Calculated properties

DFT-HSE06 predicts that Rb2VOF5 (Imm2) has a computed direct gap Eg^dir of 4.99 eV.
DFT-HSE06 gives CsTlBaTe3 (Cmcm) a computed direct gap Eg^dir of 0.98 eV.
DFT-r2SCAN predicts that BaGe2 (P6/mmm) has a formation enthalpy of -0.54 eV/atom.
r²SCAN+rVV10 predicts that BaCu2O3 (I4_1/amd) has a formation enthalpy of -1.54 eV/atom.
DFT-PBE gives LaRhSn2 (Cmcm) a computed bandgap energy of 0.00 eV.
DFT-r2SCAN predicts that CuCrF5 (C2/c) has a ρ_calc of 4.15 g/cm³, a decomposition energy (negative if stable) of 23 meV per atom and a cohesive energy of 4.22 eV/atom.
DFT-PBE gives CsLi4Cl5 (Cmmm) a computed direct gap Eg^dir of 5.38 eV.
diffusion Monte Carlo on cohesion (with LDA's fixed nodes) gives HCl (Cmc2_1) an E_coh (DMC) of 2.43 eV/atom.
DFT-r2SCAN gives BaHgIn (Imm2) a ρ_calc of 7.81 g/cm³, a decomposition energy (negative if stable) of -8 meV per atom, a cohesive energy of 2.26 eV/atom and a DOS(EF) of 0.43 per eV per atom.
phonons alone in PBEsol, with the spins held in order, at 300 K gives Ni6H (P-31m) a ρph(300 K) of 5.06 μΩ·cm and an electronic mean free path ℓ (300 K, phonon scattering only) of 29.6 nm.
r²SCAN+U gives K3TiCl2F4 (Pmna) a magnetic moment of 0.00 Bohr magnetons per atom.
DFT-HSE06 gives BeHfO3 (R-3c) a magnetic moment of 0.00 Bohr magnetons per atom.
DFT-r2SCAN predicts that SrCaCuH6 (P4/nmm) has a magnetic moment of 0.00 Bohr magnetons per atom.
PET-MAD, anharmonic (SCPH), static frequency at 300 K, on a structure that the potential relaxed and DFT didn't predicts that α-Hg3S2Cl2 (I213) (temperature: 300) has a static frequency of the lowest Γ-point optical phonon at 300 K from SCPH with a machine-learned potential of 26 cm⁻¹.
DFT-r2SCAN predicts that LaPdO3 (Pnma) has a computed bandgap energy of 0.00 eV.
r²SCAN+U+rVV10 gives CsWCl4 (P4/mmm) a computed bandgap energy of 2.54 eV.
r²SCANh predicts that CaMg2Zn3P4 (P-3m1) has a formation enthalpy of -0.68 eV/atom.
DFT-PBE predicts that ScPt2Zn (Fm-3m) has a magnetic moment of 0.00 Bohr magnetons per atom.
DFT-r2SCAN gives CuFeF6 (P42nm) a volume per atom of 11.9 Å3/atom.
DFT-r2SCAN gives Ho4In2O9 (C2/m) a ρ_calc of 8.75 g/cm³.
DFT-r2SCAN predicts that Al2CO (Pna21) has a volume per atom of 11.1 Å3/atom.
DFT-r2SCAN predicts that LiRuRhSb (P4/nmm) (no spin) has a ρ_calc of 9.61 g/cm³, a cohesive energy of 4.38 eV/atom and a DOS(EF) of 0.39 per eV per atom.
DFT-r2SCAN predicts that BaFeSi2O6 (I4/mmm) has a magnetic moment of 0.00 Bohr magnetons per atom.
DFT-r2SCAN predicts that NaOH (I41md) has a shear modulus of elasticity of 20 GPa and a modulus of elasticity of 53 GPa.
DFT-r2SCAN gives Ba2TiReO6 (P6_3mc) a formation enthalpy of -2.83 eV/atom.
r²SCAN+rVV10 predicts that RbV2HSe2 (P4/mmm) has a volume per atom of 19.6 Å3/atom.
r²SCAN+rVV10 predicts that KTi2VO6 (P-1) has a volume per atom of 13.0 Å3/atom.
DFT-r2SCAN gives Cr6NiPt (Pm-3) a volume per atom of 13.1 Å3/atom.
DFT-r2SCAN predicts that KMgAs (P4/nmm) has a ρ_calc of 2.85 g/cm³.
DFT-PBE predicts that Li2BaPt2 (P-3m1) has a volume per atom of 23.6 Å3/atom.
DFT-r2SCAN predicts that TiTaH (P4/nmm) has a ρ_calc of 10.26 g/cm³, a decomposition energy (negative if stable) of 60 meV per atom, a cohesive energy of 5.21 eV/atom and a DOS(EF) of 0.83 per eV per atom.
r²SCAN+U gives CrHfF6 (I4/mmm) a ρ_calc of 4.14 g/cm³ and a decomposition energy (negative if stable) of 34 meV per atom.